First-principles data

When Ba2Cu5Ga4 (No. 69) is calculated with r2SCAN meta-GGA, the Ba 5d partial density of states at the Fermi level per eV per Ba atom is 0.57, the Cu 3d partial density of states at the Fermi level per eV per Cu atom is 0.094, the Ga 4s partial density of states at the Fermi level per eV per Ga atom is 0.050 and the Ga 4p partial density of states at the Fermi level per eV per Ga atom is 0.53.
We ran r2SCAN meta-GGA on PdPt14Ge (No. 65) and found that its Pd 4d partial density of states at the Fermi level per eV per Pd atom is 0.91, its Pt 5d partial density of states at the Fermi level per eV per Pt atom is 0.99, its Ge 4s partial density of states at the Fermi level per eV per Ge atom is 0.11 and its Ge 4p partial density of states at the Fermi level per eV per Ge atom is 0.17.